Relaxed structures from a DFT study of one N2 molecule in amorphous GeO2

They can include metastable forms, forms that only their symmetry keeps from distorting, and reference structures, such as a clean host or a free molecule. Many lattices were held, and may come from another functional. Learned potentials proposed many of the starting structures, and made any amorphous part.

A cell of the film with one added N2 (36 Ge, 2 N and 72 O atoms), relaxed in r2SCAN+rVV10:
110
Lattice="11.4426 -0.0676 -0.373 -0.0677 12.4195 0.459 -0.3731 0.459 12.6983" pbc="T T T"
O 5.971 0.049 -0.021
O 10.004 7.976 0.71
Ge 9.807 11.547 0.729
O 3.027 10.296 0.838
Ge 11.017 1.754 0.883
O 0.98 2.801 0.859
O 9.578 2.764 1.024
O 6.054 7.012 1.305
Ge 6.964 0.106 1.417
Ge 7.404 5.891 1.367
O 7.11 4.211 1.639
O 11.006 10.706 1.704
O 8.631 12.264 1.807
O 0.904 6.075 1.969
Ge 8.189 2.906 2.1
O 6.953 1.661 2.21
O 1.554 8.73 2.171
Ge 9.404 7.966 2.36
Ge 2.696 10.005 2.549
O 8.469 6.505 2.62
O 8.597 9.493 2.56
O -0.036 0.971 2.777
O 6.266 11.219 2.855
Ge 0.909 7.415 3.108
O 10.786 7.767 3.404
O 4.074 9.342 3.361
O 1.985 11.345 3.423
Ge 0.244 11.672 3.442
O 8.941 3.195 3.657
Ge 7.404 10.155 3.662
N 4.392 1.036 4.232
O 6.595 8.775 4.316
O 1.924 7.421 4.541
O 6.89 4.883 4.643
Ge 4.901 8.5 4.63
O 11.081 10.9 4.555
O 4.798 6.746 4.715
O 8.175 11.113 4.896
Ge 8.165 3.77 5.106
N 4.438 12.491 5.233
O 0.755 5.277 5.688
Ge 6.011 5.95 5.705
Ge 9.733 11.09 5.673
O 7.377 2.386 5.844
O -0.158 2.696 5.863
O 9.838 0.226 6.004
O 9.358 4.591 6.117
Ge 1.269 6.897 6.092
O 1.282 0.381 6.227
Ge 11.08 4.208 6.217
O 4.597 9.133 6.236
O 7.143 7.077 6.431
O -0.197 7.682 6.599
Ge -0.185 1.208 6.781
O 9.742 9.872 6.925
O 5.213 5.076 7.005
O 2.109 10.023 7.097
O 2.577 7.213 7.221
O 4.81 2.202 7.344
Ge 6.572 2.082 7.354
Ge 3.336 8.793 7.39
Ge 10.489 8.427 7.557
O 6.97 0.41 7.672
Ge 1.942 11.631 7.765
O 11.102 1.581 8.113
Ge 7.538 7.352 8.116
O 9.275 7.354 8.215
O 0.213 4.388 8.258
O 3.439 12.236 8.417
Ge 3.757 1.464 8.537
O 6.993 3.351 8.52
O 2.342 2.478 8.562
Ge 5.895 4.741 8.594
O 6.828 8.876 8.602
O 3.978 8.824 9.012
O 0.716 11.526 9.017
Ge 0.726 2.915 9.083
O 6.857 6.103 9.162
O 0.16 8.75 9.265
O 8.577 11.106 9.54
O 4.501 4.476 9.628
Ge 5.53 9.246 9.715
Ge 7.087 12.01 9.659
Ge 0.644 10.193 10.141
O 5.729 10.957 10.051
O 4.391 1.273 10.158
O 7.229 0.862 10.422
O 0.522 3.149 10.79
O 8.832 8.549 10.764
O 2.211 10.072 10.915
Ge 9.233 10.251 10.918
O 10.937 10.611 11.002
Ge 5.777 1.454 11.21
O 5.652 8.417 11.251
Ge 4.545 4.212 11.374
O 5.919 3.146 11.675
O 10.393 6.232 11.831
O 3.129 3.338 11.952
Ge 1.444 3.818 12.121
Ge 9.117 7.403 12.068
O 1.6 5.566 12.171
O 4.8 5.721 12.172
O 10.353 1 12.321
O 0.711 8.38 12.339
O 8.533 10.986 12.346
O 7.687 6.484 12.424
Ge 4.842 7.442 12.452
Ge 2.176 9.367 12.533
O 3.264 8.033 12.841
Ge 0.514 6.727 12.899

A cell of the film with one added N2 (36 Ge, 2 N and 72 O atoms), relaxed in r2SCAN+rVV10:
110
Lattice="11.4426 -0.0676 -0.373 -0.0677 12.4195 0.459 -0.3731 0.459 12.6983" pbc="T T T"
O 5.951 0.064 -0.012
O 10.01 7.98 0.714
Ge 9.799 11.557 0.733
O 3.015 10.305 0.827
Ge 11.012 1.765 0.883
O 0.974 2.814 0.86
O 9.572 2.773 1.029
O 6.053 7.017 1.311
Ge 6.95 0.118 1.424
Ge 7.406 5.9 1.369
O 7.106 4.221 1.641
O 11 10.72 1.709
O 8.617 12.274 1.807
O 0.917 6.08 1.968
Ge 8.184 2.915 2.106
O 6.941 1.675 2.215
O 1.534 8.747 2.172
N 3.643 4.102 2.31
Ge 9.408 7.97 2.362
Ge 2.687 10.014 2.539
O 8.471 6.511 2.622
O 8.599 9.498 2.559
O -0.036 0.984 2.777
O 6.261 11.228 2.864
Ge 0.911 7.422 3.106
O 4.068 9.331 3.33
N 3.977 4.052 3.37
O 10.787 7.764 3.41
O 1.986 11.356 3.42
Ge 0.246 11.686 3.442
O 8.937 3.209 3.661
Ge 7.404 10.16 3.659
O 6.588 8.778 4.301
O 1.931 7.421 4.534
O 6.897 4.909 4.643
Ge 4.893 8.513 4.616
O 11.083 10.912 4.554
O 4.783 6.761 4.726
O 8.175 11.106 4.901
Ge 8.172 3.797 5.111
O 11.256 2.632 5.497
O 0.789 5.261 5.69
Ge 6 5.959 5.707
Ge 9.735 11.089 5.673
O 7.394 2.416 5.866
O 9.821 0.219 6.017
O 9.371 4.629 6.105
Ge 1.291 6.888 6.089
O 1.256 0.386 6.233
Ge 11.086 4.218 6.218
O 4.573 9.186 6.204
Ge 11.234 1.145 6.419
O 7.117 7.101 6.435
O -0.184 7.648 6.611
O 9.756 9.859 6.913
O 5.214 5.073 7.005
O 2.088 10.025 7.107
O 2.602 7.221 7.208
O 4.807 2.203 7.332
Ge 6.57 2.097 7.361
Ge 3.337 8.81 7.378
Ge 10.496 8.415 7.552
O 6.974 0.427 7.686
Ge 1.92 11.637 7.768
O 11.087 1.59 8.123
Ge 7.535 7.362 8.115
O 9.272 7.352 8.208
O 0.213 4.392 8.26
O 3.428 12.239 8.398
Ge 3.753 1.464 8.523
O 6.977 3.356 8.542
O 2.335 2.474 8.559
Ge 5.888 4.753 8.6
O 6.837 8.889 8.611
O 3.989 8.835 8.996
O 0.703 11.53 9.027
Ge 0.722 2.918 9.086
O 6.853 6.115 9.163
O 0.159 8.745 9.266
O 8.576 11.116 9.549
O 4.491 4.498 9.632
Ge 5.532 9.256 9.716
Ge 7.086 12.022 9.671
O 4.393 1.27 10.143
Ge 0.64 10.189 10.141
O 5.726 10.967 10.057
O 7.226 0.865 10.444
O 0.518 3.154 10.792
O 8.836 8.553 10.767
O 2.213 10.067 10.903
Ge 9.233 10.257 10.922
O 10.939 10.609 11.007
Ge 5.764 1.46 11.214
O 5.641 8.425 11.252
Ge 4.537 4.222 11.376
O 5.909 3.152 11.674
O 10.394 6.234 11.838
O 3.122 3.334 11.934
Ge 1.444 3.825 12.122
Ge 9.122 7.408 12.07
O 1.601 5.573 12.158
O 4.801 5.726 12.18
O 10.343 1.01 12.323
O 0.714 8.382 12.335
O 7.686 6.497 12.425
O 8.532 10.988 12.353
Ge 4.841 7.447 12.457
Ge 2.18 9.371 12.524
Ge 0.519 6.73 12.897
O 3.265 8.039 12.852

A cell of the film with one added N2 (36 Ge, 2 N and 72 O atoms), relaxed in r2SCAN+rVV10:
110
Lattice="11.4426 -0.0676 -0.373 -0.0677 12.4195 0.459 -0.3731 0.459 12.6983" pbc="T T T"
O 5.985 0.047 -0.037
O 10.004 7.981 0.701
Ge 9.802 11.537 0.732
O 3.007 10.299 0.831
Ge 11.029 1.737 0.883
O 1.001 2.772 0.856
O 9.599 2.759 1.02
O 6.049 7.006 1.304
Ge 6.958 0.108 1.414
Ge 7.406 5.893 1.357
O 7.126 4.209 1.619
O 11.001 10.694 1.708
O 8.627 12.259 1.807
O 0.894 6.064 1.969
Ge 8.206 2.908 2.089
O 6.966 1.667 2.202
O 1.557 8.717 2.157
N 3.942 1.441 2.45
Ge 9.404 7.969 2.351
Ge 2.691 10 2.543
O 8.473 6.505 2.609
O 8.591 9.494 2.554
O -0.026 0.958 2.779
O 6.261 11.225 2.858
N 3.649 2.334 3.044
Ge 0.907 7.41 3.101
O 4.077 9.324 3.329
O 10.785 7.773 3.397
O 1.975 11.317 3.446
Ge 0.238 11.656 3.449
O 8.95 3.209 3.648
Ge 7.397 10.153 3.658
O 6.588 8.768 4.304
O 1.923 7.426 4.533
O 6.895 4.895 4.634
Ge 4.893 8.498 4.615
O 11.065 10.889 4.559
O 4.788 6.745 4.721
O 8.162 11.097 4.906
Ge 8.171 3.781 5.096
O 0.757 5.28 5.681
Ge 6.01 5.952 5.702
Ge 9.721 11.087 5.678
O 7.387 2.396 5.835
O -0.161 2.7 5.853
O 9.824 0.231 5.995
O 9.363 4.6 6.11
Ge 1.272 6.899 6.086
O 1.264 0.371 6.222
Ge 11.083 4.21 6.211
O 4.573 9.163 6.207
O 7.132 7.086 6.432
O -0.192 7.689 6.595
Ge -0.196 1.21 6.769
O 9.742 9.876 6.937
O 5.218 5.068 6.998
O 2.092 10.019 7.104
O 2.585 7.214 7.21
Ge 6.575 2.081 7.339
O 4.813 2.192 7.316
Ge 3.333 8.799 7.379
Ge 10.49 8.426 7.555
O 6.98 0.41 7.659
Ge 1.927 11.63 7.767
O 11.097 1.583 8.102
Ge 7.539 7.35 8.116
O 9.276 7.346 8.205
O 0.22 4.385 8.251
O 3.437 12.233 8.393
Ge 3.763 1.459 8.515
O 6.987 3.342 8.517
O 2.345 2.469 8.551
Ge 5.896 4.737 8.588
O 6.833 8.873 8.607
O 3.984 8.829 8.997
O 0.718 11.529 9.034
Ge 0.731 2.909 9.073
O 6.86 6.096 9.158
O 0.159 8.746 9.266
O 8.587 11.108 9.535
O 4.5 4.475 9.62
Ge 7.097 12.013 9.647
Ge 5.53 9.251 9.712
O 5.735 10.963 10.038
O 4.408 1.275 10.133
Ge 0.647 10.185 10.146
O 7.242 0.866 10.409
O 0.528 3.138 10.781
O 8.838 8.549 10.754
O 2.212 10.052 10.919
Ge 9.236 10.252 10.914
O 10.941 10.604 11.009
Ge 5.788 1.456 11.196
O 5.636 8.429 11.253
Ge 4.547 4.212 11.366
O 5.924 3.147 11.666
O 10.382 6.222 11.833
O 3.136 3.332 11.948
Ge 1.449 3.804 12.114
Ge 9.117 7.406 12.06
O 1.593 5.552 12.172
O 4.794 5.723 12.162
O 10.357 0.985 12.323
O 0.705 8.361 12.33
O 8.53 10.981 12.343
O 7.678 6.5 12.411
Ge 4.834 7.443 12.452
Ge 2.163 9.355 12.542
Ge 0.505 6.712 12.898
O 3.258 8.028 12.856

A cell of the film with one added N2 (36 Ge, 2 N and 72 O atoms), relaxed in r2SCAN+rVV10:
110
Lattice="11.4426 -0.0676 -0.373 -0.0677 12.4195 0.459 -0.3731 0.459 12.6983" pbc="T T T"
O 5.947 0.083 -0.023
O 10.001 7.995 0.693
Ge 9.795 11.563 0.712
O 0.977 2.813 0.845
O 3.008 10.323 0.82
Ge 11.013 1.767 0.87
O 9.577 2.779 1.015
O 6.057 7.031 1.29
Ge 6.95 0.13 1.41
Ge 7.406 5.907 1.35
O 7.113 4.226 1.623
O 10.99 10.721 1.692
O 8.616 12.283 1.785
O 0.903 6.089 1.954
Ge 8.19 2.924 2.093
O 6.952 1.68 2.212
O 1.546 8.743 2.151
Ge 9.402 7.984 2.343
O 8.593 9.51 2.549
Ge 2.68 10.023 2.53
O 8.469 6.521 2.603
O -0.046 0.985 2.765
O 6.258 11.237 2.844
Ge 0.906 7.429 3.092
O 4.063 9.365 3.337
O 10.783 7.785 3.388
O 1.965 11.354 3.415
Ge 0.226 11.686 3.431
Ge 7.396 10.171 3.648
O 8.938 3.217 3.651
N 4.291 0.96 4.022
O 6.582 8.788 4.289
O 1.921 7.438 4.525
O 11.061 10.915 4.544
O 6.885 4.906 4.628
Ge 4.888 8.52 4.606
O 4.784 6.766 4.699
N 4.425 0.164 4.786
O 8.158 11.124 4.891
Ge 8.157 3.792 5.097
O 0.742 5.3 5.674
Ge 6.001 5.972 5.688
Ge 9.717 11.11 5.665
O 7.368 2.408 5.837
O -0.163 2.719 5.846
O 9.821 0.252 5.984
O 9.35 4.608 6.112
Ge 1.262 6.918 6.077
O 1.265 0.399 6.21
Ge 11.073 4.227 6.207
O 4.583 9.162 6.208
O 7.126 7.104 6.415
O -0.2 7.715 6.579
Ge -0.199 1.23 6.762
O 9.733 9.896 6.921
O 5.209 5.089 6.986
O 2.094 10.04 7.08
O 2.573 7.233 7.203
Ge 6.562 2.098 7.344
O 4.799 2.208 7.324
Ge 3.328 8.814 7.368
Ge 10.483 8.448 7.541
O 6.968 0.43 7.671
Ge 1.924 11.647 7.748
O 11.088 1.601 8.095
Ge 7.531 7.373 8.099
O 0.212 4.404 8.244
O 9.269 7.368 8.19
O 3.421 12.243 8.406
Ge 3.747 1.471 8.518
O 2.333 2.486 8.545
O 6.975 3.364 8.515
Ge 5.886 4.761 8.578
O 6.826 8.897 8.589
O 3.975 8.842 8.989
O 0.696 11.542 8.998
Ge 0.719 2.928 9.069
O 6.852 6.121 9.143
O 0.15 8.766 9.254
O 8.566 11.124 9.532
O 4.489 4.509 9.613
Ge 5.524 9.263 9.698
Ge 7.077 12.029 9.659
O 5.718 10.973 10.043
O 4.383 1.285 10.139
Ge 0.634 10.211 10.126
O 7.216 0.876 10.427
O 8.834 8.561 10.746
O 0.514 3.163 10.775
O 2.205 10.093 10.895
Ge 9.227 10.265 10.903
O 10.93 10.629 10.99
Ge 5.759 1.476 11.202
O 5.649 8.425 11.229
Ge 4.534 4.238 11.358
O 5.907 3.17 11.654
O 10.392 6.247 11.818
O 3.121 3.355 11.93
Ge 1.437 3.834 12.105
Ge 9.117 7.418 12.052
O 1.597 5.582 12.157
O 4.786 5.741 12.167
O 10.346 1.014 12.307
O 0.713 8.394 12.317
O 8.524 10.995 12.333
O 7.685 6.501 12.406
Ge 4.841 7.462 12.439
Ge 2.173 9.39 12.514
O 3.268 8.064 12.832
Ge 0.512 6.744 12.884

A cell of the film with one added N2 (36 Ge, 2 N and 72 O atoms), relaxed in r2SCAN+rVV10:
110
Lattice="11.4426 -0.0676 -0.373 -0.0677 12.4195 0.459 -0.3731 0.459 12.6983" pbc="T T T"
O 5.909 0.059 -0.051
Ge 0.855 6.285 0.227
O 9.968 7.974 0.717
Ge 9.728 11.578 0.693
Ge 10.944 1.789 0.827
O 0.889 2.854 0.795
O 3.071 10.207 0.817
O 9.499 2.788 0.986
O 5.996 7.022 1.28
Ge 6.886 0.119 1.401
Ge 7.348 5.903 1.354
O 7.041 4.227 1.629
O 10.954 10.75 1.643
O 8.552 12.269 1.786
O 0.875 6.105 1.996
Ge 8.121 2.917 2.073
O 6.877 1.678 2.184
O 1.453 8.784 2.192
Ge 9.345 7.972 2.358
O 8.541 9.505 2.529
Ge 2.661 10.003 2.523
O 8.399 6.518 2.618
O -0.081 1.003 2.709
O 6.201 11.235 2.851
Ge 0.846 7.453 3.126
O 1.965 11.393 3.332
O 10.713 7.774 3.423
O 4.019 9.338 3.363
Ge 0.222 11.709 3.369
O 8.891 3.197 3.621
Ge 7.363 10.181 3.64
O 6.561 8.804 4.314
O 1.874 7.471 4.55
O 11.077 10.939 4.494
O 6.844 4.877 4.628
Ge 4.87 8.511 4.622
O 4.761 6.757 4.697
O 8.166 11.142 4.851
Ge 8.142 3.786 5.078
O 11.21 2.615 5.444
O 0.782 5.243 5.612
Ge 9.728 11.083 5.618
Ge 5.966 5.948 5.686
O 7.396 2.397 5.848
O 9.823 0.183 6.018
O 9.352 4.636 6.042
Ge 11.065 4.215 6.141
Ge 1.259 6.86 6.084
O 1.26 0.399 6.213
O 4.562 9.149 6.226
O 11.2 7.463 6.274
Ge 11.222 1.14 6.386
O 7.092 7.077 6.417
O 9.727 9.805 6.81
O 5.161 5.069 6.979
O 2.066 10.019 7.079
O 2.563 7.203 7.21
Ge 6.55 2.082 7.33
O 4.786 2.161 7.276
Ge 3.299 8.793 7.375
Ge 10.447 8.389 7.53
O 6.971 0.419 7.662
Ge 1.889 11.628 7.748
O 11.098 1.605 8.088
Ge 7.482 7.356 8.102
O 0.204 4.411 8.176
O 9.214 7.358 8.216
O 3.377 12.227 8.425
Ge 3.728 1.467 8.493
O 2.342 2.521 8.527
O 6.931 3.35 8.512
Ge 5.837 4.742 8.571
O 6.783 8.885 8.584
Ge 0.719 2.956 9.027
O 3.937 8.833 8.999
O 0.629 11.499 8.961
O 6.788 6.11 9.144
O 0.106 8.735 9.245
O 8.544 11.082 9.518
O 4.443 4.47 9.601
Ge 7.069 12.01 9.644
Ge 5.488 9.263 9.698
O 5.692 10.976 10.023
O 4.398 1.3 10.101
Ge 0.586 10.186 10.106
O 7.222 0.851 10.421
O 0.477 3.268 10.717
O 8.81 8.537 10.762
O 2.159 10.064 10.874
Ge 9.197 10.241 10.907
O 10.899 10.614 10.983
N 1.729 0.561 11.174
Ge 5.763 1.461 11.182
O 5.616 8.447 11.24
Ge 4.505 4.209 11.347
O 5.883 3.151 11.655
O 3.076 3.36 11.928
O 10.367 6.226 11.857
Ge 1.395 3.869 12.081
O 4.813 5.717 12.126
Ge 9.091 7.399 12.073
O 1.587 5.607 12.19
N 1.677 0.638 12.282
O 10.23 1.046 12.264
O 8.478 10.983 12.322
O 7.65 6.495 12.419
Ge 4.81 7.435 12.413
O 0.656 8.397 12.355
Ge 2.153 9.337 12.48
O 3.201 7.967 12.748

A cell of the film with one added N2 (36 Ge, 2 N and 72 O atoms), relaxed in r2SCAN+rVV10:
110
Lattice="11.4426 -0.0676 -0.373 -0.0677 12.4195 0.459 -0.3731 0.459 12.6983" pbc="T T T"
O 6.019 0.026 -0.052
Ge 0.935 6.215 0.222
O 10.061 7.947 0.724
Ge 9.852 11.506 0.725
O 3.035 10.243 0.826
Ge 11.076 1.704 0.89
O 1.044 2.747 0.877
O 9.64 2.719 1.016
O 6.071 6.956 1.314
Ge 7.002 0.079 1.395
Ge 7.446 5.864 1.367
O 7.172 4.176 1.602
O 11.038 10.66 1.711
O 8.668 12.231 1.79
O 0.949 6.019 1.99
Ge 8.244 2.872 2.082
O 6.999 1.635 2.188
O 1.578 8.674 2.199
Ge 9.446 7.932 2.368
Ge 2.716 9.957 2.542
O 8.498 6.478 2.629
O 8.637 9.46 2.558
O -0.002 0.922 2.789
O 6.303 11.192 2.834
Ge 0.942 7.357 3.133
O 4.11 9.31 3.34
O 10.817 7.715 3.425
O 2.015 11.298 3.423
Ge 0.275 11.623 3.452
O 8.993 3.18 3.637
Ge 7.439 10.132 3.649
O 6.631 8.755 4.31
O 6.918 4.828 4.631
O 1.954 7.339 4.566
Ge 4.938 8.464 4.605
O 11.112 10.847 4.564
O 4.833 6.709 4.665
O 8.211 11.093 4.881
Ge 8.211 3.732 5.091
O 0.825 5.166 5.731
Ge 6.02 5.899 5.672
Ge 9.756 11.014 5.678
O 7.436 2.326 5.804
O -0.184 2.614 5.901
O 9.393 4.557 6.113
Ge 1.317 6.797 6.119
O 1.305 0.318 6.228
O 4.622 9.087 6.214
Ge 11.105 4.134 6.25
O 7.141 7.026 6.415
O 9.801 12.534 6.53
O -0.163 7.546 6.639
Ge -0.163 1.123 6.816
O 9.728 9.735 6.869
O 5.18 5.033 6.954
O 2.136 9.948 7.094
O 2.631 7.143 7.234
Ge 6.588 2.017 7.288
O 4.825 2.096 7.256
Ge 3.377 8.73 7.383
O 7.021 0.36 7.638
Ge 10.495 8.326 7.557
Ge 1.964 11.559 7.756
Ge 7.54 7.286 8.1
O 11.159 1.488 8.151
O 9.277 7.253 8.214
O 0.222 4.306 8.298
O 6.957 3.304 8.448
O 3.461 12.154 8.419
Ge 3.793 1.397 8.492
O 2.38 2.414 8.504
Ge 5.857 4.687 8.542
O 6.878 8.826 8.601
O 4.033 8.772 9
O 0.724 11.441 8.992
Ge 0.78 2.833 9.096
O 6.814 6.047 9.127
O 0.15 8.678 9.273
O 8.631 11.063 9.523
O 4.487 4.402 9.602
Ge 7.143 11.973 9.629
Ge 5.579 9.212 9.707
O 5.778 10.928 10.019
O 4.444 1.247 10.112
N 9.311 3.357 10.064
Ge 0.664 10.122 10.131
O 7.282 0.828 10.388
N 8.789 4.076 10.732
O 0.669 3.036 10.812
O 8.896 8.512 10.761
O 2.241 10.002 10.887
Ge 9.278 10.217 10.91
O 10.984 10.566 11.006
Ge 5.827 1.421 11.172
O 5.697 8.428 11.266
Ge 4.603 4.177 11.354
O 5.985 3.114 11.625
O 10.435 6.191 11.86
O 3.225 3.309 12.021
O 4.881 5.707 12.096
Ge 9.174 7.381 12.078
Ge 1.53 3.761 12.15
O 1.642 5.513 12.182
O 10.41 0.955 12.324
O 8.574 10.954 12.336
O 7.715 6.511 12.427
Ge 4.897 7.413 12.441
O 0.752 8.325 12.351
Ge 2.218 9.314 12.512
O 3.309 7.984 12.822

A cell of the film with one added N2 (36 Ge, 2 N and 72 O atoms), relaxed in r2SCAN+rVV10:
110
Lattice="11.9924 -0.0531 -0.4534 -0.0619 13.0124 -0.0189 -0.4539 0.0146 11.75" pbc="T T T"
O 10.172 2.924 -0.333
Ge 7.855 6.194 -0.251
Ge 10.505 12.734 -0.304
Ge 1.077 11.468 0.139
O 6.153 6.491 0.182
O 6.054 2.417 0.378
Ge 11.739 3.275 0.401
O 4.66 12.854 0.543
O 11.701 0.778 0.601
O 11.634 5.05 0.608
O 9.111 12.617 0.74
O 8.762 5.504 1.05
O 4.475 10.078 1.012
Ge 8.366 11.044 0.99
Ge 5.179 11.563 1.604
Ge 10.396 5.718 1.67
O 4.105 4.246 1.774
O 9.576 10.094 1.828
Ge 5.492 3.13 1.861
O 6.887 11.29 1.884
O 1.209 11.732 1.873
O 10.593 7.432 1.978
O 2.48 1.17 2.107
Ge 0.889 0.409 2.301
O 6.824 4.121 2.434
O 0.006 2.784 2.537
Ge 9.556 8.616 2.759
O 7.842 8.238 2.902
O 5.078 1.879 3.055
O 4.439 12.095 3.1
Ge 3.788 0.704 3.224
O 10.467 4.847 3.206
Ge 3.664 4.77 3.392
Ge 11.185 3.267 3.548
O 3.05 6.405 3.566
O 0.329 0.461 3.959
O 2.577 3.533 3.995
O 5.266 8.059 3.961
O 9.866 2.224 4.079
Ge 6.725 4.605 4.129
O 10.241 8.973 4.324
Ge 6.951 7.776 4.35
N 9.131 12.167 4.387
O 5.025 4.733 4.51
O 7.485 6.109 4.613
O 3.054 0.611 4.833
Ge 3.831 7.431 4.778
O 1.462 11.122 4.789
O 7.386 3.254 4.982
N 9.926 11.985 5.142
Ge 1.428 12.836 5.11
O 2.588 8.592 5.197
O 0.229 3.239 5.416
Ge 9.006 2.838 5.474
Ge 1.921 3.626 5.612
O 7.384 8.772 5.736
Ge 10.987 8.335 5.759
O -0.187 6.848 6.001
Ge 1.776 9.911 6.012
O 9.896 4.219 6.126
O 2.112 5.287 6.116
O 4.44 6.698 6.268
O 0.97 0.313 6.72
O 0.24 9.489 6.749
O 8.595 1.742 6.783
O 2.645 2.679 6.877
O 9.823 8.075 7.039
Ge 0.998 6.187 7.113
O 5.838 1.446 7.343
Ge 8.098 8.293 7.266
O 2.616 10.796 7.26
O 6.99 4.119 7.505
Ge 1.99 1.304 7.749
Ge 7.253 2.385 7.751
Ge 10.547 4.42 7.75
O 7.174 6.908 7.846
Ge 3.856 7.262 7.815
O 4.537 8.88 7.841
O 2.08 7.314 7.938
O 5.303 11.607 7.907
O 0.177 5.121 8.242
Ge 4.001 10.475 8.28
Ge 5.057 0.265 8.37
O 3.319 0.368 8.38
Ge 7.694 5.374 8.508
O 10.57 2.916 8.638
O 9.449 5.486 8.601
O 7.927 9.465 8.561
O 1.029 1.833 9.096
O 4.526 6.382 9.19
O 7.795 2.322 9.421
Ge 9.491 2.223 9.826
O 9.885 0.519 9.926
O 5.629 0.599 9.991
O 3.597 10.74 9.962
O 7.185 5.107 10.155
Ge 7.422 9.08 10.196
O 5.696 8.809 10.316
Ge 4.796 7.328 10.664
Ge 1.497 1.604 10.773
O 3.187 2.063 10.881
O 8.217 7.686 10.941
O 1.29 12.888 11.043
O 3.234 7.984 11.104
O 7.712 10.55 11.077
O 10.895 11.254 11.078
Ge 4.651 1.21 11.293
Ge 3.11 9.726 11.309
O 1.389 9.986 11.475
O 0.673 2.909 11.631

A cell of the film with one added N2 (36 Ge, 2 N and 72 O atoms), relaxed in r2SCAN+rVV10:
110
Lattice="11.9924 -0.0531 -0.4534 -0.0619 13.0124 -0.0189 -0.4539 0.0146 11.75" pbc="T T T"
O 10.15 2.932 -0.362
Ge 7.828 6.195 -0.261
Ge 10.492 12.739 -0.336
Ge 1.066 11.481 0.124
O 6.126 6.498 0.166
O 6.02 2.435 0.359
Ge 11.709 3.291 0.379
O 4.641 12.87 0.522
O 11.681 0.789 0.572
O 11.6 5.064 0.59
O 9.095 12.628 0.705
O 8.727 5.502 1.044
O 4.479 10.095 0.995
Ge 8.351 11.056 0.967
Ge 5.168 11.587 1.588
Ge 10.362 5.728 1.655
Ge 5.453 3.145 1.841
O 4.071 4.266 1.757
O 9.551 10.113 1.824
O 6.879 11.327 1.867
O 1.181 11.745 1.86
O 10.552 7.444 1.952
O 2.449 1.185 2.09
Ge 0.858 0.422 2.281
O 6.787 4.13 2.421
O -0.031 2.795 2.515
Ge 9.522 8.627 2.744
O 7.806 8.258 2.891
O 5.041 1.896 3.038
O 4.417 12.113 3.081
Ge 3.756 0.717 3.205
O 10.442 4.862 3.193
Ge 3.632 4.788 3.377
Ge 11.152 3.278 3.528
O 3.016 6.422 3.552
O 0.293 0.471 3.938
O 5.232 8.079 3.949
O 2.542 3.55 3.975
O 9.832 2.236 4.056
Ge 6.691 4.616 4.115
Ge 6.916 7.789 4.339
O 10.218 8.976 4.304
O 4.991 4.745 4.497
O 7.452 6.122 4.594
O 3.021 0.621 4.814
Ge 3.794 7.451 4.763
O 1.423 11.134 4.78
O 7.356 3.269 4.972
Ge 1.394 12.85 5.088
O 2.552 8.611 5.188
N 9.13 12.091 5.301
O 0.196 3.252 5.396
Ge 8.977 2.845 5.454
Ge 1.888 3.641 5.592
Ge 10.957 8.337 5.742
O 7.35 8.778 5.729
O -0.194 6.863 5.975
Ge 1.735 9.926 6.006
O 9.865 4.228 6.105
O 2.092 5.296 6.107
N 9.354 11.31 6.06
O 4.41 6.718 6.25
O 0.927 0.322 6.699
O 0.196 9.507 6.737
O 8.571 1.754 6.769
O 2.605 2.686 6.856
O 9.793 8.03 7.008
Ge 0.977 6.2 7.1
O 5.808 1.468 7.315
Ge 8.078 8.294 7.251
O 2.572 10.806 7.258
O 6.967 4.132 7.494
Ge 1.946 1.315 7.73
Ge 7.226 2.398 7.733
Ge 10.522 4.429 7.727
O 7.149 6.916 7.842
Ge 3.828 7.278 7.799
O 4.507 8.897 7.826
O 2.053 7.331 7.926
O 5.264 11.63 7.872
O 0.151 5.133 8.222
Ge 5.019 0.289 8.336
Ge 3.971 10.493 8.262
O 3.281 0.384 8.354
Ge 7.676 5.383 8.499
O 10.548 2.921 8.608
O 9.429 5.489 8.592
O 7.933 9.463 8.553
O 0.992 1.84 9.082
O 4.497 6.392 9.171
O 7.773 2.325 9.401
Ge 9.472 2.227 9.797
O 9.87 0.524 9.895
O 3.591 10.761 9.949
O 5.595 0.62 9.958
O 7.16 5.112 10.143
Ge 7.414 9.076 10.182
O 5.687 8.81 10.29
Ge 4.779 7.336 10.643
Ge 1.47 1.62 10.758
O 3.159 2.08 10.859
O 8.201 7.685 10.94
O 1.275 12.903 11.028
O 3.222 8.004 11.086
O 7.696 10.549 11.06
O 10.885 11.261 11.053
Ge 4.624 1.227 11.266
Ge 3.107 9.746 11.296
O 1.385 10.003 11.466
O 0.647 2.927 11.612
